Simulation summary

SmMgTl (P-62m), electrons
functional: r²SCAN+SOC
remark: The undoped crystal's own electrons and holes change the coefficient by 10 μV/K or more up to 10²⁰ per cm³ at 300 K, up to 10²¹ at 600 K and up to 10²¹ at 900 K, and the second set's often at heavier doping and lower temperature too. Those values hang on the overlap, and on giving electrons and holes the same relaxation time. r2SCAN can close a real gap. In the DFT code and without spin-orbit coupling, HSE06 gives these bands no gap
S (300 K, doping 1e+18 cm⁻³): -41 μV K⁻¹
S (300 K, doping 1e+19 cm⁻³): -41 μV K⁻¹
S (300 K, doping 1e+20 cm⁻³): -41 μV K⁻¹
S (300 K, doping 1e+21 cm⁻³): -38 μV K⁻¹

PbZrO3 (P21/c), electrons
functional: r²SCAN+SOC
S (300 K, doping 1e+18 cm⁻³): -624 μV K⁻¹
S (300 K, doping 1e+19 cm⁻³): -426 μV K⁻¹
S (300 K, doping 1e+20 cm⁻³): -236 μV K⁻¹
S (300 K, doping 1e+21 cm⁻³): -80 μV K⁻¹

ZnGaAlO4 (Imma, #74), p-type conduction
functional: HSE06+SOC
S (300 K, doping 1e+18 cm⁻³): 758 μV K⁻¹
S (300 K, doping 1e+19 cm⁻³): 560 μV K⁻¹
S (300 K, doping 1e+20 cm⁻³): 366 μV K⁻¹
S (300 K, doping 1e+21 cm⁻³): 192 μV K⁻¹

Y3Ag3TeS8 (R-3m, #166), electrons in the conduction band
functional: HSE06+SOC
S (300 K, doping 1e+18 cm⁻³): -514 μV K⁻¹
S (300 K, doping 1e+19 cm⁻³): -318 μV K⁻¹
S (300 K, doping 1e+20 cm⁻³): -140 μV K⁻¹
S (300 K, doping 1e+21 cm⁻³): -34 μV K⁻¹

B2O3-I, electrons in the conduction band
functional: HSE06+SOC
S (300 K, doping 1e+18 cm⁻³): -639 μV K⁻¹
S (300 K, doping 1e+19 cm⁻³): -441 μV K⁻¹
S (300 K, doping 1e+20 cm⁻³): -249 μV K⁻¹
S (300 K, doping 1e+21 cm⁻³): -94 μV K⁻¹

DySBr (Pmmn, #59), electrons in the conduction band
functional: hybrid DFT (HSE06)
S (300 K, doping 1e+18 cm⁻³): -519 μV K⁻¹
S (300 K, doping 1e+19 cm⁻³): -329 μV K⁻¹
S (300 K, doping 1e+20 cm⁻³): -189 μV K⁻¹
S (300 K, doping 1e+21 cm⁻³): -92 μV K⁻¹

Ba3CaNb2O9 (P-3m1), electrons
functional: r²SCAN+SOC
S (300 K, doping 1e+18 cm⁻³): -558 μV K⁻¹
S (300 K, doping 1e+19 cm⁻³): -367 μV K⁻¹
S (300 K, doping 1e+20 cm⁻³): -219 μV K⁻¹
S (300 K, doping 1e+21 cm⁻³): -100 μV K⁻¹

TlTbSe2 (R-3m, #166), electrons in the conduction band
functional: hybrid DFT (HSE06)
S (300 K, doping 1e+18 cm⁻³): -626 μV K⁻¹
S (300 K, doping 1e+19 cm⁻³): -428 μV K⁻¹
S (300 K, doping 1e+20 cm⁻³): -234 μV K⁻¹
S (300 K, doping 1e+21 cm⁻³): -76 μV K⁻¹

BaTaVO6 (P3, #143), electrons in the conduction band
functional: HSE06+SOC
remark: The electrons are so heavy that they may hop rather than move in bands, which the calculation assumes
S (300 K, doping 1e+18 cm⁻³): -773 μV K⁻¹
S (300 K, doping 1e+19 cm⁻³): -575 μV K⁻¹
S (300 K, doping 1e+20 cm⁻³): -378 μV K⁻¹
S (300 K, doping 1e+21 cm⁻³): -188 μV K⁻¹

NbNiTe5 (Cmcm, #63), electrons in the conduction band
functional: r²SCAN+SOC
remark: The undoped crystal's own electrons and holes change the coefficient by 10 μV/K or more up to 10²⁰ per cm³ at 300 K, up to 10²¹ at 600 K and up to 10²¹ at 900 K, and the second set's often at heavier doping and lower temperature too. Those values hang on the overlap, and on giving electrons and holes the same relaxation time. r2SCAN can close a real gap. HSE06 gives these bands no gap
S (300 K, doping 1e+18 cm⁻³): 0 μV K⁻¹
S (300 K, doping 1e+19 cm⁻³): 0 μV K⁻¹
S (300 K, doping 1e+20 cm⁻³): 0 μV K⁻¹
S (300 K, doping 1e+21 cm⁻³): 2 μV K⁻¹

InGa2N3 (Cmc21, #36), electrons in the conduction band
functional: HSE06+SOC
S (300 K, doping 1e+18 cm⁻³): -265 μV K⁻¹
S (300 K, doping 1e+19 cm⁻³): -101 μV K⁻¹
S (300 K, doping 1e+20 cm⁻³): -26 μV K⁻¹

BaBiO2Cl (Cmcm, #63), p-type conduction
functional: HSE06+SOC
S (300 K, doping 1e+18 cm⁻³): 675 μV K⁻¹
S (300 K, doping 1e+19 cm⁻³): 477 μV K⁻¹
S (300 K, doping 1e+20 cm⁻³): 278 μV K⁻¹
S (300 K, doping 1e+21 cm⁻³): 85 μV K⁻¹

Ba3Sb2P (P-62m, #189), p-type conduction
functional: r²SCAN+SOC
remark: The undoped crystal's own electrons and holes change the coefficient by 10 μV/K or more up to 10¹⁹ per cm³ at 600 K and up to 10²⁰ at 900 K, and the second set's often at heavier doping and lower temperature too. Those values, of which some even have their sign reversed, hang on the gap, and on giving electrons and holes the same relaxation time. r2SCAN usually makes a gap too narrow. HSE06 gives these bands a gap of 0.62 eV
S (300 K, doping 1e+18 cm⁻³): 442 μV K⁻¹
S (300 K, doping 1e+19 cm⁻³): 249 μV K⁻¹
S (300 K, doping 1e+20 cm⁻³): 93 μV K⁻¹
S (300 K, doping 1e+21 cm⁻³): 21 μV K⁻¹

PdSi3P2 (P1, #1), p-type conduction
functional: HSE06+SOC
S (300 K, doping 1e+18 cm⁻³): 469 μV K⁻¹
S (300 K, doping 1e+19 cm⁻³): 280 μV K⁻¹
S (300 K, doping 1e+20 cm⁻³): 124 μV K⁻¹
S (300 K, doping 1e+21 cm⁻³): 37 μV K⁻¹

double perovskite Ba2MgTeO6, electrons in the conduction band
functional: HSE06+SOC
S (300 K, doping 1e+18 cm⁻³): -362 μV K⁻¹
S (300 K, doping 1e+19 cm⁻³): -176 μV K⁻¹
S (300 K, doping 1e+20 cm⁻³): -51 μV K⁻¹

Sr2HfSnO6 (P21/c, #14), p-type conduction
functional: r²SCAN+SOC
S (300 K, doping 1e+18 cm⁻³): 760 μV K⁻¹
S (300 K, doping 1e+19 cm⁻³): 562 μV K⁻¹
S (300 K, doping 1e+20 cm⁻³): 364 μV K⁻¹
S (300 K, doping 1e+21 cm⁻³): 169 μV K⁻¹

ordered Mg0.5Cd0.5Se (P-4m2, #115), electrons in the conduction band
functional: HSE06+SOC
S (300 K, doping 1e+18 cm⁻³): -268 μV K⁻¹
S (300 K, doping 1e+19 cm⁻³): -103 μV K⁻¹
S (300 K, doping 1e+20 cm⁻³): -27 μV K⁻¹

Sr2(SeO4)F2 (C2/c, #15), p-type conduction
functional: HSE06+SOC
S (300 K, doping 1e+18 cm⁻³): 669 μV K⁻¹
S (300 K, doping 1e+19 cm⁻³): 470 μV K⁻¹
S (300 K, doping 1e+20 cm⁻³): 272 μV K⁻¹
S (300 K, doping 1e+21 cm⁻³): 84 μV K⁻¹

AgHg2GaS4 (I-42m, #121), electrons in the conduction band
functional: HSE06+SOC
S (300 K, doping 1e+18 cm⁻³): -235 μV K⁻¹
S (300 K, doping 1e+19 cm⁻³): -83 μV K⁻¹
S (300 K, doping 1e+20 cm⁻³): -24 μV K⁻¹

C6H10CdCl4N2 (P21/c, #14), electrons in the conduction band
functional: HSE06+SOC
S (300 K, doping 1e+18 cm⁻³): -506 μV K⁻¹
S (300 K, doping 1e+19 cm⁻³): -310 μV K⁻¹
S (300 K, doping 1e+20 cm⁻³): -134 μV K⁻¹
S (300 K, doping 1e+21 cm⁻³): -3 μV K⁻¹

K3Nb(O2)4 (I-42m), holes
functional: r²SCAN+SOC
remark: The holes are so heavy that they may hop rather than move in bands, which the calculation assumes
S (300 K, doping 1e+18 cm⁻³): 736 μV K⁻¹
S (300 K, doping 1e+19 cm⁻³): 538 μV K⁻¹
S (300 K, doping 1e+20 cm⁻³): 341 μV K⁻¹
S (300 K, doping 1e+21 cm⁻³): 150 μV K⁻¹

CuBe2GaTe4 (I-42m), holes
functional: r²SCAN+SOC
remark: The undoped crystal's own electrons and holes change the coefficient by 10 μV/K or more up to 10¹⁸ per cm³ at 900 K, and the second set's often at heavier doping and lower temperature too. Those values hang on the gap, and on giving electrons and holes the same relaxation time. r2SCAN usually makes a gap too narrow. HSE06 gives these bands a gap of 1.37 eV
S (300 K, doping 1e+18 cm⁻³): 364 μV K⁻¹
S (300 K, doping 1e+19 cm⁻³): 195 μV K⁻¹
S (300 K, doping 1e+20 cm⁻³): 98 μV K⁻¹
S (300 K, doping 1e+21 cm⁻³): 35 μV K⁻¹

CaLa2Te4 (I-42d, #122), p-type conduction
functional: r²SCAN+SOC
S (300 K, doping 1e+18 cm⁻³): 461 μV K⁻¹
S (300 K, doping 1e+19 cm⁻³): 266 μV K⁻¹
S (300 K, doping 1e+20 cm⁻³): 107 μV K⁻¹
S (300 K, doping 1e+21 cm⁻³): 49 μV K⁻¹

C4H5AgN4S2 (P-1, #2), p-type conduction
functional: r²SCAN+SOC
remark: The holes are so heavy that they may hop rather than move in bands, which the calculation assumes
S (300 K, doping 1e+18 cm⁻³): 681 μV K⁻¹
S (300 K, doping 1e+19 cm⁻³): 483 μV K⁻¹
S (300 K, doping 1e+20 cm⁻³): 285 μV K⁻¹
S (300 K, doping 1e+21 cm⁻³): 88 μV K⁻¹